Computed values

Formula, System, Method, Remark, Result
H-covered Ge(111), "reaction GeCl2(g) + H* → GeHCl2* (insertion in a surface bond) at a surface Ge atom, 1.25 nm² cell", transition-state theory on HSE06-D3(BJ)//r2SCAN+rVV10 with a CCSD(T) cluster correction, not checked against measurements, "common logarithm of the barrier-crossing frequency per free site, in s⁻¹, from the gas at 1 Torr and 300 °C -4.5; common logarithm of the barrier-crossing frequency per free site, in s⁻¹, from the gas at 1 Torr and 400 °C -3.6; common logarithm of the barrier-crossing frequency per free site, in s⁻¹, from the gas at 1 Torr and 500 °C -3.0; log10[k(300 °C)/s⁻¹], starting from the adsorbed state 2.7; log10[k(400 °C)/s⁻¹], starting from the adsorbed state 4.1; log10[k(500 °C)/s⁻¹], starting from the adsorbed state 5.2"
decomposition of MoBr4* to MoBr3* + Br* over silicon-terminated Mo3Si(110) with preadsorbed chlorine (7.4 atoms/nm²), 1.35 nm² surface supercell, r2SCAN+rVV10//rev-vdW-DF2, "the same calculation in rev-vdW-DF2 missed its lab check on clean surfaces' barriers; the layer rearranges into a higher form than its reference, and a lower one may exist; it binds differently on the clean surface", "ETS(covered) − ETS(clean), both relative to the gas phase 2.52 eV"